formula; symmetry; method; density of states within about 0.2 eV of the Fermi level [states/eV per atom]
GaW4GeC2; #187; rSCAN; 0.444